{"compound": "lithium niobium selenide LiNbSe3", "space_group": "R-3, No. 148", "method": "MACE-MPA-0 (machine-learned potential)", "G_Hill [GPa]": 11.94, "aggregate Young's modulus Y (VRH) [GPa]": 30.56, "elastic stiffness coefficient c11 [GPa]": 34.88, "elastic stiffness coefficient c12 [GPa]": 10.86, "elastic stiffness coefficient c13 [GPa]": 18.85, "elastic stiffness coefficient c33 [GPa]": 48.28}
{"compound": "Rb2HOBr", "space_group": "P2_1/m, No. 11", "system": "(100)-oriented surface, d_slab = 13.1 Å", "method": "DFT (r2SCAN)", "EA [eV]": 0.66}
{"compound": "indium gallium aluminum sulfide InGa2AlS6", "space_group": "C2/c, No. 15", "method": "DD-r²SCANH", "calculated largest gap near E_F [eV]": 2.695, "calculated gap between the highest occupied and lowest unoccupied levels [eV]": 2.695}
{"compound": "MnPdCo6", "space_group": "P-6m2", "method": "DFT (PBEsol)", "average volume per atom [Å^3/atom]": 11.2}
{"compound": "Ti2Ag intermetallic", "space_group": "I4/mmm, No. 139", "system": "Sn(Ti) center, 1 in every 18 substituted", "method": "DFT (PBEsol)", "density of states within about 0.4 eV of the Fermi energy [states/eV per atom]": 0.808}
{"compound": "Pb3Sn2S4Se", "space_group": "I4mm, No. 107", "system": "(100)-oriented surface, d_slab = 4.2 Å", "method": "PET-OMat-S (machine-learned potential)", "specific surface energy [J/m²]": 0.14}
{"compound": "calcium mercury iodide CaHgI2", "space_group": "R-3m, No. 166", "system": "(11-20)-oriented surface, d_slab = 6.6 Å", "method": "hybrid DFT (HSE06)", "EA [eV]": 2.14}
{"compound": "Ga5AlSn intermetallic", "space_group": "P4/mmm, No. 123", "system": "In(Sn) center, 1 in every 4 substituted", "method": "DFT-LDA", "remark": "doubtful: it includes the strain energy of another functional's geometry", "substitution energy [eV]": -0.10}
{"compound": "VPdAu intermetallic", "space_group": "I4mm, No. 107", "method": "DFT (PBEsol)", "length of lattice vector a [Å]": 2.751, "c [Å]": 11.68, "mass per unit volume [g/cm^3]": 13.31, "mean nearest-neighbor separation [Å]": 2.663, "minimum interatomic distance [Å]": 2.624}
{"compound": "barium gold aluminum germanide BaAuAl2Ge", "space_group": "I4mm, No. 107", "system": "(100)-oriented surface, d_slab = 6.6 Å", "method": "DFT (PBEsol)", "specific surface energy [J/m²]": 0.96}
{"compound": "ordered Sc0.5Al0.5N", "space_group": "P2/m, No. 10", "system": "V(Sc)^{×} center (site 1 of 2), pure-element reservoirs, 24-atom supercell", "method": "r²SCAN+D3(BJ)-ATM", "remark": "doubtful: it includes the strain energy of another functional's geometry", "formation enthalpy [eV]": 9.51}
{"compound": "Ta4ScV7 intermetallic", "space_group": "Cmm2, No. 35", "system": "closely spaced dopants", "method": "SCAN+rVV10", "remark": "doubtful: it includes the strain energy of another functional's geometry", "defect–defect interaction energy (negative if attractive) [eV]": -0.333}
{"compound": "ZrSnTeS3", "system": "P(S) center (site 1 of 3) in a sheet, 1 in every 18 substituted", "method": "PET-MAD-S 1.6 (machine-learned potential)", "substitution energy [eV]": 2.19}
{"compound": "Pb4SnSe2Te3", "space_group": "Imm2, No. 44", "system": "(010)-oriented surface, d_slab = 6.3 Å", "method": "DFT-LDA", "calculated direct gap E_g,dir [eV]": 0.917}
{"compound": "lead tin selenide PbSn5Se6", "space_group": "C2/m, No. 12", "system": "(010)-oriented surface, d_slab = 19.0 Å", "method": "DFT (r2SCAN)", "WF [eV]": 4.32}
{"compound": "zirconium(IV) fluoride", "space_group": "P2_1/c, No. 14", "system": "(001)-oriented surface, d_slab = 15.3 Å", "method": "DFT (r2SCAN)", "EA [eV]": 4.96}
{"compound": "Ti6SnGePt", "space_group": "P-6, No. 174", "method": "HISS", "calculated band gap E_g [eV]": 0.00}
{"compound": "Ni7Cu2 intermetallic", "space_group": "P-31m, No. 162", "system": "(11-20)-oriented surface, d_slab = 6.4 Å", "method": "hybrid DFT (HSE06)", "remark": "doubtful: the cells may be in different spin or electronic states, so their differences needn't come from the stated change", "magnetization M [μB/atom]": 0.69}
{"compound": "Sr5N2Se2", "space_group": "C2/m, No. 12", "method": "hybrid DFT (HSE06)", "average volume per atom [Å^3/atom]": 26.5}
{"compound": "strontium lanthanum rhodium antimonide Sr2LaRh4Sb3", "space_group": "P-4m2, No. 115", "system": "V(Sr)^{×} center, pure-element reservoirs, 30-atom supercell", "method": "MACE-MPA-0 (machine-learned potential)", "formation enthalpy [eV]": 2.69}
{"compound": "Pd3Ag4 intermetallic", "space_group": "Immm, No. 71", "system": "(100)-oriented surface, d_slab = 7.0 Å", "method": "WC", "density of states within about 0.2 eV of the Fermi energy [states/eV per atom]": 0.484}
{"compound": "ordered AlP0.4Sb0.6", "space_group": "I-4m2, No. 119", "method": "HSE12s", "average electron effective mass [m_0]": 0.24}
{"compound": "thallous triiodide", "space_group": "Pnma, No. 62", "system": "(001)-oriented surface, d_slab = 19.1 Å", "method": "DFT (r2SCAN)", "specific surface energy [J/m²]": 0.08}
{"compound": "ordered Sn0.375Ge0.625", "space_group": "Cm, No. 8", "system": "V(Ge)^{×} center (site 4 of 5), 32-atom host supercell, Ge-rich regime", "method": "DFT (PBEsol)", "formation enthalpy [eV]": 1.29}
{"compound": "hexagonal Nb5Ge3", "system": "Ge(i)^{×} center, 32-atom host supercell, Ge-rich regime", "method": "hybrid DFT (HSE06)", "remark": "doubtful: it includes the strain energy of another functional's geometry", "formation enthalpy [eV]": -1.14}
{"compound": "Ga8Sn", "space_group": "I4/mmm", "system": "(101) surface, 8.0 Å film", "method": "DFT-LDA", "remark": "doubtful", "specific surface energy [J/m²]": 0.60}
{"compound": "HfPdAgIn intermetallic", "space_group": "F-43m, No. 216", "method": "DFT (PBEsol)", "bulk modulus B_0 [GPa]": 145}
{"compound": "ordered In0.25Al0.75P", "space_group": "P-4m2, No. 115", "system": "V(In)^{×} center, pure-element reservoirs, 64-atom supercell", "method": "SevenNet-0 (machine-learned potential)", "formation enthalpy [eV]": 2.09}
{"compound": "CdHgZnTe3", "space_group": "P3m1", "system": "Ga substituting for Cd (site 2 of 2), 1 in 8", "method": "hybrid DFT (HSE06)", "calculated largest gap near E_F [eV]": 0.550, "calculated gap between the highest occupied and lowest unoccupied levels [eV]": 0.000}
{"compound": "titanium platinum sulfide TiPtS4", "space_group": "P-3m1, No. 164", "system": "Ga(Pt) center, 1 in every 6 substituted", "method": "rVV10", "density of states within about 0.4 eV of the Fermi energy [states/eV per atom]": 0.306}
{"compound": "ZrMnGe", "space_group": "Pnma", "system": "(010) surface, 5.6 Å film", "method": "PET-OMat-S (machine-learned potential)", "specific surface energy [J/m²]": 1.91}
{"compound": "NiAs-type aluminum monophosphide", "space_group": "P6_3/mmc, No. 194", "system": "V(P)^{×} center, 48 atoms per supercell", "method": "DFT (r2SCAN)", "density of states within about 0.4 eV of the Fermi energy [states/eV per atom]": 0.114}